First-principles data

- Au₃V₄Nb₂C₃ (No. 15): r2SCAN shortest V–C distance 2.02 Å, shortest Nb–C distance 2.16 Å, shortest V–Au distance 2.81 Å
- Rb2CuAuBr2Cl4 (I4/mmm): r2SCAN+rVV10 shortest Cu–Br distance 2.33 Å, shortest Au–Cl distance 2.37 Å, shortest Rb–Br distance 3.54 Å
- Ga₂Ni₃Fe (No. 164): r2SCAN shortest Ni–Ga distance 2.45 Å, shortest Fe–Ni distance 2.48 Å
- Cs2LiVSe4 (Fddd): r2SCAN+rVV10 shortest V–Se distance 2.28 Å, shortest Li–Se distance 2.50 Å, shortest Cs–Se distance 3.60 Å
- U₂SrNa₂O₇ (No. 139): r2SCAN+U shortest U–O distance 2.03 Å, shortest Na–O distance 2.33 Å, shortest Sr–O distance 2.85 Å
- RbEu4F10 (I4/mmm): r2SCAN shortest Eu–F distance 2.34 Å, shortest Rb–F distance 2.82 Å
- C₂H₇O₈P₂Yb (No. 2): r2SCAN+rVV10 shortest H–O distance 0.97 Å, shortest H–C distance 1.09 Å, shortest C–O distance 1.43 Å, shortest P–O distance 1.49 Å, shortest Yb–O distance 2.15 Å
- Ac2BiScS6 (P21/c): r2SCAN+rVV10 shortest Sc–S distance 2.54 Å, shortest Bi–S distance 2.74 Å, shortest Ac–S distance 2.96 Å
- LuSeO₃F (No. 14): r2SCAN shortest Se–O distance 1.68 Å, shortest Lu–F distance 2.15 Å
- TaNbPd6 (Pmm2): r2SCAN Pd–Pd nearest-neighbor distance 2.74 Å, shortest Ta–Pd distance 2.74 Å, shortest Nb–Pd distance 2.75 Å
- AcLuSe₂ (No. 166): r2SCAN+rVV10 shortest Lu–Se distance 2.80 Å, shortest Ac–Se distance 3.19 Å
- V₂TiMnO₆ (No. 1): r2SCAN+U shortest Ti–O distance 1.89 Å, shortest V–O distance 1.92 Å, shortest Mn–O distance 2.06 Å
- Tl4CdBr6 (P4/mnc): r2SCAN+rVV10 shortest Cd–Br distance 2.68 Å, shortest Tl–Br distance 3.24 Å
- KTaSiS5 (P-1): r2SCAN shortest Si–S distance 2.10 Å, shortest Ta–S distance 2.30 Å, shortest K–S distance 3.33 Å
- K (Im-3m): r2SCAN K–K nearest-neighbor distance 4.63 Å
- Mn₅LaSr₄O₁₅ (No. 2): r2SCAN+U shortest Mn–O distance 1.88 Å, shortest La–O distance 2.64 Å, shortest Sr–O distance 2.67 Å